DFT results

r²SCAN predicts that a defect pair of Y-site Al and Y-site Ge in cubic Y$_{2}$O$_{3}$ in Ia$\bar{3}$ (q = +1, Y sites with Y–O = 2.28 Å (×6) and Y–O = 2.25–2.33 Å (×6), respectively) (remark: such values missed their lab check, which had only other elements) has an initial-state Y 3d BE shift vs. pristine bulk (one atom at 5.2 Å from the defect center, lower-valued of 2 distinct environments there) of 0.17 eV and an Y 3d BE shift vs. defect-free bulk in the initial-state approximation (single atom 5.2 Å from the defect centre, higher-valued of 2 environments at this distance) of 0.57 eV.